r²SCAN predicts that Ba2Cu3F12 (barium copper fluoride) [P-1] has an energy above hull of 0.0 meV/atom, a cohesive energy of 4.22 eV/atom and a density of 5.16 g/cm³.
r²SCAN predicts that Sr2(CN2)F2 [P-3m1] (at 600 K) has a median free path (heat carriers) of 4.9 nm, a median speed (heat carriers) of 2.7 km/s and a median lifetime (heat carriers) of 1.8 ps.
r²SCAN predicts that GaO (gallium oxide) [Imm2] (at 300 K) has a lattice thermal conductivity (a) of 44 W/(m K), a lattice thermal conductivity (b) of 23 W/(m K) and a lattice thermal conductivity (c) of 32 W/(m K).
r²SCAN predicts that InGa3N4 [Cm] has a mean linear thermal expansion (200 K) of 2.6 ppm/K, a mean linear thermal expansion (300 K) of 4.0 ppm/K, a mean linear thermal expansion (400 K) of 4.8 ppm/K, a mean linear thermal expansion (500 K) of 5.3 ppm/K, a mean linear thermal expansion (700 K) of 5.7 ppm/K and a mean linear thermal expansion (1000 K) of 6.0 ppm/K.
r²SCAN+rVV10 gives NbS2Br2 [P-1] (at 300 K) a median speed (heat carriers along the best direction) of 2.2 km/s and a median lifetime (heat carriers along the best direction) of 15 ps.
r²SCAN+SOC predicts that hole transport in LaMoN3 (lanthanum molybdenum nitride) [C2/c] has a Seebeck coefficient at 900 K (doping 1e+18 per cm³) of 839 μV/K, a Seebeck coefficient at 900 K (doping 1e+19 per cm³) of 641 μV/K, a Seebeck coefficient at 900 K (doping 1e+20 per cm³) of 443 μV/K and a Seebeck coefficient at 900 K (doping 1e+21 per cm³) of 246 μV/K.
r²SCAN gives the Mg 2p core level of MgZnO2 [Pna21] (reference: magnesium, in space group 194) a binding energy from the valence band top of 47.62 eV, a binding energy shift of -1.88 eV, an initial state part of the shift of -4.13 eV and a screening part of the shift of 2.24 eV.
r²SCAN gives Ca(HSeO3)2·H2O [P-1] a static dielectric constant of 6.2.
r²SCAN gives LiSr2NH2 [Pnma] a rms displacement along one axis at 0 K (Li) of 0.090 Å, a rms displacement along one axis at 0 K (Sr) of 0.043 Å, a rms displacement along one axis at 0 K (N) of 0.064 Å and a rms displacement along one axis at 0 K (H) of 0.162 Å.
HSE06+SOC gives HfZrTiPd4As4 [Pm] a undoped conductivity over relaxation time (300 K) of 18 ×10¹⁸ per Ω m s, a undoped conductivity over relaxation time (600 K) of 19 ×10¹⁸ per Ω m s and a undoped conductivity over relaxation time (900 K) of 22 ×10¹⁸ per Ω m s.
r²SCAN gives YWN3 [Cmcm] (at 300 K) a median free path (heat carriers) of 57 nm, a median speed (heat carriers) of 3.0 km/s and a median lifetime (heat carriers) of 18 ps.
r²SCAN predicts that La3CdAlS7 [P63] has an electron Frohlich coupling of 2.21, an electron polaron binding of 77 meV, an electron polaron mass of 1.7 m_e and a mean longitudinal polar phonon of 34 meV.